compound & symmetry & case & method & remark & result \\
\hline
ordered Hf$_{0.5}$Zr$_{0.5}$S$_{0.75}$Se$_{1.25}$ & P3m1 & (0001) biaxial strain, ε = -1.5% & HSE06+D3(BJ) & - & theoretical band gap E$_g$ 0.53 eV \\
B1 BaO & - & (001) biaxial strain, ε = -1.2% & DFT (PBEsol) & - & volume 20.4 Å³/atom \\
ordered Sn$_{1.5}$Si$_{1.5}$Pb & P3m1 & (10$\bar{1}$0) biaxial strain, ε = +1% & r2SCAN meta-GGA & doubtful: differences from other cells or methods may come from unequal k-meshes, smearings or other settings & lowest zone-center optical phonon frequency (negative if imaginary) 31.65 cm^-1 \\
CaPbHf$_2$O$_6$ & Imm2 & - & SevenNet-0+D3(BJ) (machine-learned potential) & without LO-TO splitting & ω$_{max}$(Γ) 790 cm^-1 \\
Nb$_3$SeS$_5$ & R3 & - & HSE06+D3(BJ) & - & mean density of states in a window of roughly ±0.2 eV centred on E$_F$ 0.423 states/eV per atom \\
Cu$_3$TaS$_3$Te & R3m & - & PET-MAD-S 1.6 (machine-learned potential) & without LO-TO splitting & ω$_{max}$(Γ) 416 cm^-1 \\
Sc$_2$ZnIn & Fm$\bar{3}$m & - & DFT (PBEsol) & - & dimensionless electron–phonon coupling λ$_{el}$-ph 0.190; electronic mean free path at room temperature 5.873 nm \\
YTiBr6 & R3 & - & r2SCAN+D3(BJ) & - & highest zone-center phonon frequency of the computed cell 266.3 cm^-1; maximum spin magnetic moment on a single atom 0.924 μ_B \\
Mg$_2$GeSe$_4$ & Fd$\bar{3}$m & - & BLYP & without LO-TO splitting & ω$_{max}$(Γ) 269 cm^-1 \\
Zr$_2$As & I4/mmm & +2% [001] uniaxial strain & PET-OMAD-S (machine-learned potential) & without LO-TO splitting & ω$_{max}$(Γ) 282 cm^-1 \\
FeNi$_2$Te$_4$ & C2/m & external pressure of 7.5 GPa & DFT (PBEsol) & - & volume 18.0 Å³/atom \\
Sc$_4$Au$_6$LiCu & I4mm & - & SevenNet-0 (machine-learned potential) & - & volume 18.2 Å³/atom \\
ZnCdTi4O10 & Amm2 & - & optB86b-vdW & doubtful: it includes the strain energy of another functional's geometry & E$_{mix}$ (ref. ZnTi$_2$O$_5$ and CdTi$_2$O$_5$, both Cmcm) 7.639 meV atom⁻¹ \\
La$_3$AuGa$_2$ & P4/mmm & (001) biaxial strain, ε = -0.75% & optPBE-vdW & - & mean density of states in a window of roughly ±0.2 eV centred on E$_F$ 0.975 states/eV per atom; ΔE vs. the undeformed cell 0.489 meV atom⁻¹; average in-plane stress (tensile positive) -0.193 GPa \\
Mg$_2$TiRh$_4$In & P4/mmm & - & DFT (PBEsol) & - & stiffness matrix element C44 91.72 GPa; Hill-averaged Poisson ratio 0.289; longitudinal acoustic velocity (polycrystalline average) 5.627 km/s; polycrystalline shear wave velocity 3.063 km/s; Debye temperature (elastic) 414.1 K \\
AlSiTe & C2/m & - & optPBE-vdW & - & volume 28.2 Å³/atom \\